Simulation summary

ordered PdSe₀.₇₅S₁.₂₅ (R3), +2% biaxial strain parallel to (101̄0) by r2SCAN → E_strained − E_unstrained 3.333 meV atom⁻¹, average in-plane stress (tensile positive) 1.671 GPa